DFT results

silicon-I, Se<sub>Si</sub>-Ni<sub>i</sub> associate, charge 0, atom: Ni with 6 Si at 2.26 to 2.43 Å, part of the defect by r2SCAN ΔSCF (remark: such values missed their lab check, which had only other elements; one k-point can split like atoms by about 0.3 eV) → core-level Ni 2p binding-energy shift (relative to interstitial Ni at charge 0) 0.00 eV, initial-state part of the Ni 2p shift (relative to interstitial Ni at charge 0) 0.14 eV, final-state (screening) part of the Ni 2p shift (relative to interstitial Ni at charge 0) -0.14 eV